Calculated properties

low-density amorphous InGaZnO$_{4}$ (5.53 g/cm³), Ga atom (bonded to 4 O; 3.04 Å from the defect) at an O vacancy holding one H (charge -1; as H on metal; the missing O was bonded to 3 In and 1 Ga; nearest metals Zn at 1.4 Å, In at 1.8 Å, In at 2.3 Å, Ga at 3.0 Å and Ga at 3.5 Å) / LAK on r²SCAN geometries (remark: such values missed their lab check; a learned potential made the glass; metals trap two of the electrons, and in HSE06 such forms are almost never as stable as charge +1; includes a lasting rearrangement of the glass) / nuclear quadrupole coupling constant C_Q of ⁷¹Ga: -7.1 MHz